Computed values

Within DFT-PBEsol, trigonal Ga2PN (space group P3m1) (remark: doubtful: it includes the strain energy of another functional's geometry) is found to have an energy of mixing from GaN and GaP in the P63mc structure of 269.7 meV/atom.